Calculated properties

gas-phase dissociation PH2(OiPr) → PH2 + OiPr by B2GP-PLYP-D3(BJ)//ωB97X-D3(BJ) (remark: not checked against measurements) => bond dissociation energy at 0 K 3.39 eV
gas-phase dissociative ionization e⁻ + GeHMe2Cl → GeHMe2 + Cl⁺ + 2 e⁻ by PBE0-D3(BJ)//ωB97X-D3(BJ) (remark: not checked against measurements) => thermodynamic energy threshold E$_{thr}$ at 0 K 17.31 eV
hydrogen interstitial defect in a-In-Zn-O, In/Zn = 1/5, 150-atom supercell, sample 5 by r2SCAN + transition-state theory (remark: a learned potential made the glass; not checked against measurements) => proton-to-deuteron diffusion coefficient ratio at 100 °C 1.2, proton-to-deuteron diffusion coefficient ratio at 200 °C 1.3, proton-to-deuteron diffusion coefficient ratio at 300 °C 1.3, proton-to-deuteron diffusion coefficient ratio at 400 °C 1.3
yttrium-doped ZrO$_{2}$ in the polar Pca2_1 phase, Y on 6.25% of cation sites with compensating V_O on 1.56% of O sites, biaxially strained (+1%) (111) film, single Zr$_{30}$Y$_{2}$O$_{63}$ SQS, coherent polarization reversal, O-crossing path through Pbcm (cation planes traversed) by HSE06 on r2SCAN+rVV10 geometries => calculated band gap E$_{g}$ (at the transition state) 4.76 eV
splitting of surface-bound NH into adsorbed hydrogen and nitrogen atoms on Si-terminated CoSi$_{2}$(111) by optB88-vdW//rev-vdW-DF2 (remark: the same calculation in rev-vdW-DF2 missed its lab check) => activation barrier relative to the adsorbed reactant 1.69 eV
wurtzite zinc monoxide, F$_{O}$–Na$_{Zn}$ pair, charge 0, atom: F with 3 Zn at 2.10 to 2.13 Å and 1 Na at 2.19 Å, part of the defect by DFT (r2SCAN) => QTAIM atomic charge of F in the ground state -0.81 e
dissociative electron attachment to gas-phase RuI(CO)$_{2}$ yielding Ru(CO)$_{2}$⁻ + I by CCSD(T)//ωB97X-D3(BJ) (remark: not checked against measurements) => thermodynamic energy threshold E$_{thr}$ at 0 K 1.36 eV
amorphous indium gallium zinc oxide with an atomic ratio of In:Ga:Zn = 2:3:1, O atom (neighbours In at 2.04 Å (which has 5 O), In at 2.08 Å (6 O), In at 2.11 Å (6 O); 2.63 Å from the defect) at interstitial H (charge -1; as H on metal; nearest metals In at 1.8 Å, In at 2.1 Å, Ga at 2.9 Å, In at 3.0 Å and Ga at 3.4 Å) by HSE06 on r2SCAN geometries (remark: such values missed their lab check; a learned potential made the glass; usually not the lowest form at this charge) => ¹⁷O quadrupolar coupling constant C_Q 4.67 MHz, EFG asymmetry parameter η 0.49
clean (100)-oriented TiN surface, surface N atom (bonded to 5 Ti, and to Al of the adsorbate; 0.1 Å above the adsorbate-free surface's top heavy atom) beside intact adsorbed AlMe2Cl, adsorbate coverage of 0.86 per nm² by RPBE ΔSCF on r2SCAN+rVV10 geometries (remark: its lab check passed, but had no case like this) => N 1s core-level binding energy relative to E$_{F}$ (calibrated against one experimental peak) 397.19 eV, N 1s binding energy shift relative to the substrate peak -0.03 eV
gas-phase reaction [BeBr2]2 → 2 BeBr2 by PBE0-D3(BJ) (remark: not checked against measurements) => dissociation enthalpy ΔH at 298 K 110.1 kJ mol⁻¹, reaction entropy ΔS$_{r}$ (298 K, 1 bar) 145 J/(mol K)
C atom adsorbed on the Si-terminated (112) surface of tetragonal MoSi$_{2}$ by rev-vdW-DF2 (remark: this method missed its lab check; the surface itself rearranges) => energy of formation from CH$_{4}$(g) and H$_{2}$(g) 2.27 eV
CO on O/Rh(211) at an O precoverage of 15.0 atoms/nm², simulation cell of 1.07 nm² in the surface plane by rev-vdW-DF2 (remark: an adsorbed state may be short-lived; the search may have missed a lower arrangement of the layer) => Bader charge on the adsorbate (net) -0.04 e, change in work function due to adsorption 0.07 eV, highest harmonic vibrational frequency of the adsorbate 1961 1/cm
freestanding Hf$_{0.5}$Zr$_{0.5}$O$_{2}$ membrane with (001) faces and 4 cation layers, derived from the monoclinic P21/c polymorph, 27 Å² in-plane cell with alternate Hf and Zr layers, 2 O replaced by 2 × 2 F at each of the two surfaces by one-shot HSE06 on r2SCAN+rVV10 orbitals and geometries (remark: this method missed its lab check; the k-mesh can miss a band edge) => ionisation energy I from bulk E$_{v}$ at the face with higher E$_{vac}$ 10.21 eV, ionization energy from the bulk VBM at the surface with the lower vacuum level 10.16 eV
a-In-Zn-O (cation ratio In:Zn = 5:1), O atom (bonded to 3 In; 2.87 Å from the defect) at an O vacancy holding two H (charge +2; as one H on metal and a hydroxyl; the missing O was bonded to 4 In and 1 Zn; nearest metals Zn at 2.0 Å, In at 2.3 Å, In at 2.6 Å, In at 2.7 Å and In at 2.8 Å) by LAK on r2SCAN geometries (remark: such values missed their lab check; a learned potential made the glass) => ¹⁷O quadrupolar coupling constant C_Q 4.76 MHz
monoclinic hafnium(IV) oxide (space group P2$_{1}$/c), F$_{O}$–H$_{i}$ pair, O site, CN = 4 (Hf), d$_{avg}$ = 2.20 Å, M = 1 μB (q = -1), 0 μB (q = -2), metastable at q = -1 by DFT (r2SCAN) (remark: it has rearranged away from the named sites; one charge is never the lowest (negative U)) => mass-weighted lattice relaxation ΔQ between the -1 and -2 charge states 2.68 amu^½ Å, largest atomic displacement between the -1 and -2 charge states 0.20 angstrom
RuO$_{4}$ on Si$_{0.5}$Ge$_{0.5}$(100)-(2×1):Cl, one Cl on every dimer atom, coverage 0.82 per nm², reacted: split into RuO2 (on Ge and Si), O (on Ge and Si) and O (on Si), 2 Ru-O bonds opened by RPBE-D3//r2SCAN+rVV10 (remark: not checked against measurements; one random arrangement of the alloy; other products may be lower) => energy of reactive adsorption from the gas phase, negative for exothermic adsorption -4.14 eV
electron-impact dissociative attachment of SnH$_{2}$Br gas forming SnH$_{2}$ and Br⁻ by r2SCAN-D4//ωB97X-D3(BJ) (remark: not checked against measurements) => thermodynamic energy threshold E$_{thr}$ at 0 K -0.77 eV
a-In-Zn-O (cation ratio In:Zn = 1:3), O atom (bonded to 4 In at 2.16 to 2.32 Å), defect-free quenched configuration #1 by HSE06 on r2SCAN geometries (remark: such values missed their lab check; a learned potential made the glass) => ¹⁷O quadrupolar coupling constant C_Q -2.37 MHz
the reaction CH3C(O)CCHC(CCH)CH(CH)CH2* + O* → CH3C(O)CCHC(CCH)CH(C)CH2* + OH* on Ru(10-15) by r2SCAN+rVV10//rev-vdW-DF2 (remark: not checked against measurements) => Δ$_{r}$E for separately adsorbed species 0.11 eV
hydrogenated amorphous silicon carbonitride (SiCN:H) with 39% H (modelled as Si36N22C28H54), reaction Si-C + H2O → Si-OH + H-C of one molecule with one Si-C bond, at one 1.92 Å bond picked for a low transition state, with the attacked Si bonded to 2 N and 2 C, and the leaving C to 1 H and 3 Si at angles of 93°, 102° and 146° to the bond by r2SCAN+rVV10 (remark: the glass is a bond-switching model) => ΔE$_{ZPE}$ (free gas + empty glass → pre-reactive complex) 0.04 eV, zero-point correction to E$_{TS}$, with the free gas and the empty glass as reference -0.02 eV, zero-point contribution to the energy of reaction (referenced to the isolated molecule and pristine glass) 0.12 eV
YAl$_{3}$N$_{4}$ (space group Cm), Na$_{Al}$, atomically ordered alloy, substitution at the 2a Wyckoff site, 4 neighbouring N atoms, average site–N distance 1.95 Å by r2SCAN with HSE06 band edges => zero-phonon line for electron capture in charge state -1 2.20 eV, lattice relaxation energy for electron capture by the -1 charge state 0.56 eV, average phonon energy for electron capture in charge state -1 66 meV, lower limit on the Huang–Rhys factor for electron capture by a center of charge -1 8.5, classical barrier height E$_{b}$ for radiationless electron capture at defect charge -1 1.21 eV, PL band width W(300 K) for electron capture by the -1 state 0.49 eV
bare Si(100) with tilted surface dimers in a p(2×2) arrangement, etch step (*Si)2(*SiF)SiF → (*Si)2SiF2 + *Si (F moving from its neighbour; once the site has reacted with 1 F2), lateral cell area of 1.18 nm² by transition-state theory on RPBE//r2SCAN+rVV10 (remark: r2SCAN+rVV10 missed its lab check on barriers) => log10 of the barrier-crossing rate constant in s⁻¹ at 25 °C -17.4, log10 of the barrier-crossing rate constant in s⁻¹ at 250 °C -4.3, log10 of the barrier-crossing rate constant in s⁻¹ at 600 °C 2.7
hydroxylated α-cristobalite SiO$_{2}$(101) with 4.9 single silanols per nm², lateral cell area of 1.63 nm² by HSE06//r2SCAN+rVV10 => slab VBM vs. vacuum -9.16 eV, conduction band minimum of the slab relative to vacuum -1.40 eV
Y$_{2}$MgGe$_{2}$ (space group P4/mbm), relaxed using the r2SCAN functional by DFT (r2SCAN) => ballistic conductance per unit area across the (001) plane 0.262 ×10¹⁵ S/m², ballistic conductance per unit area across the (100) plane 0.175 ×10¹⁵ S/m², ballistic conductance per unit area across the (110) plane 0.166 ×10¹⁵ S/m², ballistic conductance per unit area across the (101) plane 0.252 ×10¹⁵ S/m², ballistic conductance per unit area across the (111) plane 0.242 ×10¹⁵ S/m²